Simulation summary

compound; symmetry; case; theory; remark; result
polar orthorhombic (Pca21) HfO2 with Mo on 12.5% of the cation sites and compensating vacancies on 6.25% of the cation sites; -; stress-free, one quasi-random Hf26Mo4O64 cell, uniform polarization reversal with oxygen crossing the cation planes, through Pbcm; HSE06 on r2SCAN+rVV10 geometries; not checked against measurements; energy barrier for polarization reversal 156.1 meV per formula unit
pristine Co(0001); -; "C atom (in CH3In; bonded to 3 H and In) of reacted InMe3 (split into CH3In (on Co) and 2 × CH3 (on Co)), 1.19 nm⁻² coverage"; r2SCAN on r2SCAN+rVV10 geometries; other products may be lower; atoms-in-molecules (AIM) charge on C in the ground state -0.36 e
F-covered monoclinic ZrO2(-111), 18.0 F atoms/nm²; -; reaction Zr(CO)* + 4 F* → Zr vacancy + ZrF4(CO)(g) at a top Zr atom (originally bonded to already come out onto the surface, 6.4 Å from its site, and has 6 F), 1.33 nm² supercell with the surface rebuilt; rev-vdW-DF2//r2SCAN+rVV10; "not checked against measurements; a state may be metastable; the surface has many rebuilt forms, and lower ones may exist; the surface is metastable, as it has a lower form"; desorption energy of the etching product 2.16 eV
pristine W(110); -; N atom (bonded to C and N, and to W of the surface) of intact adsorbed 1,2,4-triazole, 0.88 nm⁻² coverage; r2SCAN ΔSCF on r2SCAN+rVV10 geometries; its lab check passed, but had no case like this; N 1s core-level binding energy (CLBE, Fermi-level reference, aligned to one measured peak) 398.74 eV
bond-breaking step that turns adsorbed AlClI3 into adsorbed AlI3 plus chlorine adatom on Al/Co-terminated CoAl(110); -; -; harmonic transition-state theory on RPBE//rev-vdW-DF2; "an adsorbate has partly split; a lower path, on which other bonds change too, may exist; the saddle is mainly another motion than the bond's breaking"; common logarithm of the rate constant of the back reaction in s⁻¹ per site, at 300 °C and unit coverages 0.4
clean Si(100)-p(2×2) surface with asymmetric dimers; -; O atom (bonded to C) of intact adsorbed COS, 0.85 nm⁻² coverage; r2SCAN ΔSCF on r2SCAN+rVV10 geometries; "not checked against measurements; partly dissociated, with a bond stretched by over 18%; less sure, as electrons probably drifted into a level that the hole pulls down"; "O 1s core-level shift with respect to C-bound O in gaseous COS -4.17 eV; core-hole screening part of the O 1s CLS relative to O bonded to C in an isolated COS molecule -2.70 eV"
cubic Mo; Im-3m; substitutional Bi on the Mo site at the maximum of the generalized stacking fault energy (GSFE) curve for 1/2[1-11] slip on the (110) plane; RPBE on r2SCAN geometries; "not checked against measurements; the reference site may not be converged"; segregation energy at the site closest to the fault plane (negative = bound) -1.021 eV
Rh adatom on free-standing 1L 1H-MoTe2 with one V_Mo point defect; -; -; RPBE on r2SCAN+rVV10 geometries; "not checked against measurements; leaving the opening costs more"; trans-sheet penetration energy barrier measured from the deepest adsorption or binding site 3.87 eV
O-for-S substitution in suspended single-layer penta-PdS2; -; -; HSE06 hybrid DFT; -; "thermodynamically stable charge state with the Fermi level at mid-gap 0.00 e; one and only stable charge state 0.00 e"
diamond-cubic Ge; -; O_i-B_Ge associate, at the experimental lattice parameters, charge state -1; r2SCAN meta-GGA; "such values missed their lab check; one k-point can split like atoms by about 0.3 eV"; "Ge 2p EB(defective) − EB(pristine) in the initial-state picture for an atom 2.3 Å from the defect centre -0.60 eV; Ge 2p EB(defective) − EB(pristine) in the initial-state picture for an atom 2.4 Å from the defect centre -0.22 eV; initial-state Ge 2p BE shift vs. the perfect crystal (avg. of 2 atoms, 2.5 Å from defect center) -0.54 eV; initial-state Ge 2p core-level binding energy shift relative to the pristine crystal, averaged over 2 atoms at 3.7 Å from the defect center (lower value of 2 inequivalent site types at that distance) -0.30 eV; initial-state Ge 2p core-level binding energy shift relative to the pristine crystal, averaged over 2 atoms at 3.7 Å from the defect center (higher value of 2 inequivalent site types at that distance) -0.20 eV; Ge 2p EB(defective) − EB(pristine) in the initial-state picture for an atom 3.9 Å from the defect centre -0.24 eV"
bare Ru(0001) surface; -; "reaction HfCp2Cl2 → Hf(C5H5)2Cl* + Cl* (HfCp2Cl2 = dichlorobis(cyclopentadienyl)hafnium) at a full inhibitor layer of butanethiol (bound by BuSH → C4H9S* + ½ H2; 5.7 per nm²), 1.57 nm² surface unit cell, gas-phase pressure of 10 Pa"; transition-state theory on rev-vdW-DF2//r2SCAN+rVV10; "not checked against measurements; a surface atom is drawn up, over an unknown barrier; from a constrained structure, not a true saddle; the inhibitors move aside, over an unknown barrier; with estimated vibrations"; "kB T² d ln k/dT for the reaction from the adsorbed state at 250 °C 5.88 eV; lg(k/s⁻¹) for the reaction starting from the adsorbed state, 250 °C -45.0; base-10 logarithm of the reactive sticking coefficient, 250 °C -58.9"
antipolar orthorhombic (Pbca) HfO2 doped with 50 cat.% Zr; -; stress-free, Hf16Zr16O64 SQS supercell, one configuration; HSE06 on r2SCAN+rVV10 geometries; not checked against measurements; "top of the occupied states relative to that of the polar Pca2_1 phase, anion-aligned -0.13 eV; conduction band minimum relative to that of the polar Pca21 phase (aligned at the anions) -0.19 eV"
In dissolved interstitially in a-Si:H with 10% H; -; charge state q = +3, electron chemical potential at midgap, average over the cells' most stable sites; HSE06 on r2SCAN geometries; "not checked against measurements; a learned potential made the glass; charge or spin leaves the guest in some cells"; solution energy relative to a free indium atom -0.43 eV
aqueous Si-Si bond oxidation reaction Si(SiH3)F2-SiH3 + Cl2 (cluster model of silicon); -; stepwise oxidative pathway, 1 M etchant, 3 added explicit waters; r2SCAN-D4/SMD//B3LYP-D4; this method missed its lab check; "Δ‡G at 25 °C (greatest increase from the reactants or any preceding local minimum) 65.2 kJ mol⁻¹; log10 of the per-bond transition state theory rate in s⁻¹ at 25 °C in 1 M etchant 1.4"
dissociation of IrF(CO)⁺ into IrF and CO⁺ in the gas phase; -; -; ωB97M-V//ωB97X-D3(BJ); "not checked against measurements; includes a large, rough spin-orbit shift"; ΔE_diss(0 K) 7.16 eV
MoH2(cyclo[CCHCHCHCH])Cp adsorbed on Si-terminated tetragonal MoSi2(112); -; -; RPBE//rev-vdW-DF2; the same calculation in rev-vdW-DF2 missed its lab check; E_f [reference phases: Mo(s), CH4(g), H2(g)] 12.87 eV
clean (100) surface of ZrN; -; etch step HBr(g) → Br (on 1 Zr) + H (on 1 N) (HBr splitting its H-Br bond, starting over Zr and N), 1.36 nm^2 surface supercell; RPBE//r2SCAN+rVV10; not checked against measurements; energy change from the separated reactants to the product -1.39 eV
O-vacancy defect in an a-Ga-Zn-O film composition of Ga:Zn = 1:5 (atomic); -; 150-atom supercell, sample 1; r2SCAN + transition-state theory; "a learned potential made the glass; not checked against measurements"; "log10 D_eff [cm²/s] (T = 100 °C, EF = CBM, trapping at q = 0) -21.1; log10 D_eff [cm²/s] (T = 200 °C, EF = CBM, trapping at q = 0) -17.0; log10 D_eff [cm²/s] (T = 300 °C, EF = CBM, trapping at q = 0) -14.3; log10 D_eff [cm²/s] (T = 400 °C, EF = CBM, trapping at q = 0) -12.4"
gaseous ZnI⁻; -; singlet, anion of: zinc monoiodide; ωB97X-D3(BJ); -; "zero-point vibrational energy 0.008 eV; harmonic wave number ν̃_harm 130 cm⁻¹"
(0001) face of 4H-SiC with a single OH on every outermost silicon; -; reaction OH* + BuSH → SBu* + H2O (BuSH = butanethiol), simulation cell cross-section 0.98 nm²; HSE06-D3(BJ)//r2SCAN+rVV10; "not checked against measurements; on the hexagonally stacked one of this polytype's two terraces"; "adsorbed-product state energy with respect to the isolated reactants 0.34 eV; reaction energy from the separated reactants to the separated products 0.64 eV; energy of desorption of the volatile product 0.30 eV"
Cu in place of one Ni atom in the top plane of the ferromagnetic Ni(111) surface; -; -; BEEF-vdW on rescaled rev-vdW-DF2 geometries; the same calculation in rev-vdW-DF2 missed its lab check on pure metals; "substitution energy of Cu for Ni relative to solid Cu and ferromagnetic bulk Ni -0.09 eV; segregation energy ΔE_seg referenced to a like site 4.0 Å beneath the surface (negative values favour this site) -0.27 eV"
orthorhombic LaRhGe2; Cmcm; r2SCAN cell and atomic positions, with b > a > c; LAK + Boltzmann transport with a constant relaxation time; "the same calculation in r2SCAN missed its lab check on Hall coefficients for a constant mean free path; a component's sign depends on the scattering that is assumed; so anisotropic that a polycrystal's value can lie far from the mean"; "low-field ordinary Hall constant at 295 K for a field applied along the a direction (positive if hole-like) 4.15 ×10⁻¹⁰ m³/C; ordinary Hall coefficient for B ∥ b and ωcτ ≪ 1 at 295 K (RH < 0 for electrons) 0.275 ×10⁻¹⁰ m³/C; ordinary Hall coefficient R0 in the low-field limit (T = 295 K, H ∥ c, negative for electrons) 1.95 ×10⁻¹⁰ m³/C; direction-averaged ordinary low-field Hall coefficient RH at 295 K (negative for electrons) 2.13 ×10⁻¹⁰ m³/C"
tetragonal Pt2Si; I4/mmm; Si-rich by 0.2 at.%; RPBE + dilute-defect thermodynamics; the same calculation in r2SCAN missed its lab check on diffusion in compounds; "Ea,eff for V_Pt-mediated diffusion along [001] at 300 °C (formation + migration) 1.79 eV; effective diffusion activation energy, interstitial Pt, c direction, 300 °C, including formation and migration contributions 4.20 eV"
unsupported 2-cation-layer slab model of the rutile (P42/mnm) GeO2 (101) surface; -; clean surface; PBEsol on r2SCAN+rVV10 geometries; "not checked against measurements; the film left that phase as it relaxed, and what it became depends on the search"; "surface excess energy per unit area relative to the parent crystal, averaged over both sides 1.046 J/m²; energy difference ΔE relative to the bulk tetragonal rutile (P42/mnm) phase 756.4 meV per cation; magnitude of the vacuum potential step across the slab 0.00 eV"